Formula	Space group	Case	Functional	Remark	Result
InSbTe₃	-	free-standing 2D crystal, +0.75% biaxial strain in its plane	DFT (PBEsol)	-	elastic strain energy 0.686 meV/atom; average in-plane stress (tensile positive) 0.561 N/m
BrCa₂ClH₂	P4mm	-3% biaxial strain in the (001) plane	r2SCAN+D3(BJ)	-	elastic strain energy 7.674 meV/atom; mean in-plane stress (negative in compression) -2.330 GPa
double perovskite strontium magnesium tungstate	I4/m	+1% uniaxial strain along [001]	DFT-LDA	-	elastic strain energy 0.720 meV/atom; uniaxial normal stress (compression negative) 2.079 GPa
PtS₄Sn	P3m1	-0.8% biaxial strain in the (0001) plane	DFT-LDA	-	elastic strain energy 1.586 meV/atom; mean in-plane stress (negative in compression) -1.563 GPa
titanium dioxide	P3₁21	-2% biaxial strain in the (0001) plane	GFN1-xTB (tight binding)	doubtful	elastic strain energy 2.554 meV/atom; mean in-plane stress (negative in compression) -1.189 GPa
Cs₂F₆Pd	Fm3̄m	+2% uniaxial strain along [111], other dimensions held	DFT (PBEsol)	-	elastic strain energy 0.369 meV/atom; uniaxial normal stress (compression negative) 0.497 GPa
ordered Hf₀.₅Zr₀.₅O₂	P4̄m2	+1.5% biaxial strain in the (001) plane	DFT (PBEsol)	-	elastic strain energy 8.455 meV/atom; mean in-plane stress (negative in compression) 8.463 GPa
GaAl2PAs2	P3m1	+0.75% uniaxial strain along [0001]	PET-MAD-S 1.6 (machine-learned potential)	-	elastic strain energy 0.476 meV/atom; uniaxial normal stress (compression negative) 0.955 GPa
Al₂NP	P3m1	-2% biaxial strain in the (0001) plane	AM05	-	elastic strain energy 8.114 meV/atom; mean in-plane stress (negative in compression) -4.466 GPa
Ti4C3	R3m	+1% uniaxial strain along [0001]	GFN1-xTB (tight binding)	-	elastic strain energy 1.056 meV/atom; uniaxial normal stress (compression negative) 2.952 GPa
GeSiO4	I-4	+1.2% biaxial strain in the (110) plane	PET-OMat-S (machine-learned potential)	-	elastic strain energy 1.090 meV/atom; mean in-plane stress (negative in compression) 0.908 GPa
AsGa₂Rh₅	Pbam	+1.5% biaxial strain in the (100) plane, other dimensions held	MACE-MPA-0 (machine-learned potential)	-	elastic strain energy 8.632 meV/atom; mean in-plane stress (negative in compression) 6.136 GPa
PZT 50/50	I4mm	-2.4% biaxial strain in the (001) plane	PET-MAD-S 1.6 (machine-learned potential)	-	elastic strain energy 8.360 meV/atom; mean in-plane stress (negative in compression) -3.291 GPa
BaCaO₆Ti₂	P4/mmm	+3% biaxial strain in the (001) plane	PET-MAD-S 1.6 (machine-learned potential)	-	elastic strain energy 22.92 meV/atom; mean in-plane stress (negative in compression) 9.539 GPa
Al₄W	Cm	-1% biaxial strain in the (010) plane	PET-OMat-S (machine-learned potential)	-	elastic strain energy 2.316 meV/atom; mean in-plane stress (negative in compression) -2.490 GPa
CoPtNi2Si4	Pm	-0.8% uniaxial strain along [100]	GFN1-xTB (tight binding)	doubtful: it relaxed to a cell whose proportions differ from the given one's by over 8%	elastic strain energy 0.332 meV/atom; uniaxial normal stress (compression negative) -0.818 GPa